bond scission of adsorbed MoO2F2 that gives MoOF2* and O* on molybdenum (110)
functional: optB88-vdW//rev-vdW-DF2
remark: the same calculation in rev-vdW-DF2 missed its lab check; it probably has a faster way to split
ETS − EIS, with the adsorbed reactant as initial state: 0.18 eV
transition-state energy referenced to the vapor-phase reactant: -3.90 eV

the reaction NHNH* → 2 NH* on Ru(10-15)
functional: r²SCAN+rVV10//rev-vdW-DF2
remark: the same calculation in rev-vdW-DF2 missed its lab check
ETS − EIS, with the adsorbed reactant as initial state: 0.74 eV
transition-state energy referenced to the vapor-phase reactant: -2.75 eV